First-principles data

CaCu2GaGe (010) surface in Imm2, 12.2 Å thick layer by HSE03 (remark: doubtful: it includes the strain energy of another functional's geometry) -> surface energy 1.10 J/m2
In2AsBi in I-42d, (110) surface, 4.6 Å film by SevenNet-l3i5 (machine-learned potential) -> surface energy 0.25 J/m2
RhZn2Al6 (10-10) surface in P-62m, 12.3 Å thick layer by DFT (r2SCAN) -> surface energy 0.94 J/m2
ScHf2Zr4 (11-20) surface in R-3m, 7.9 Å thick layer by BEEF-vdW (remark: doubtful: it includes the strain energy of another functional's geometry) -> surface energy 1.75 J/m2
Ag7Al in I4/mmm, (100) surface, 4.0 Å film by PET-OMat-S (machine-learned potential) -> surface energy 0.85 J/m2
Sc4Co2Cu in R-3m, (10-11) surface, 11.2 Å film by DFT (r2SCAN) -> surface energy 1.67 J/m2
SrGaAlSe4 (100) surface in P4/nbm, 3.8 Å thick layer by DFT (r2SCAN) -> surface energy 0.28 J/m2
Au3Ag4Sn2 (100) surface in C2/m, 8.9 Å thick layer by r2SCAN+SOC (remark: doubtful: it includes the strain energy of another functional's geometry) -> surface energy 0.80 J/m2